Ge vacancy near the interface of pseudomorphic Si₀.₇₅Ge₀.₂₅ on Si(001), 2.1 Å inside the Si₀.₇₅Ge₀.₂₅ layer from interface no. 1, 4-fold Si coordination
functional: hybrid DFT (HSE06)
remark: one site in one model; a nearby site is lower; a lower state of another sort isn't counted; this method missed its lab check
trap energy E_T − E_v in Si₀.₇₅Ge₀.₂₅ band-edge reference, vertical transition 0 → -1: 0.70 eV
Franck-Condon relaxation energy in charge state -1 after the vertical transition from 0: 0.20 eV
trap energy E_T − E_v in Si₀.₇₅Ge₀.₂₅ band-edge reference, vertical transition -1 → 0: 0.19 eV
Franck-Condon relaxation energy in charge state 0 after the vertical transition from -1: 0.31 eV
mass-weighted atomic displacement on charge capture or emission, ΔQ (0/-1): 7.0 amu^½ Å

SiO₂ layer on Si₀.₇₅Ge₀.₂₅(001) strained to match silicon in-plane, Si dangling bond (backed by two Si and one Ge, a model of the Pb1 centre) near the interface, 1.0 Å deep in Si₀.₇₅Ge₀.₂₅, measured from interface 1
functional: hybrid DFT (HSE06)
remark: one site in one model; one charge is only metastable; this method failed its lab check on Si and SiC
trap energy E_T − E_v in Si₀.₇₅Ge₀.₂₅ band-edge reference, vertical transition +1 → 0: 0.24 eV
Franck-Condon relaxation energy in charge state 0 after the vertical transition from +1: 0.36 eV
mass-weighted atomic displacement on charge capture or emission, ΔQ (+1/0): 3.2 amu^½ Å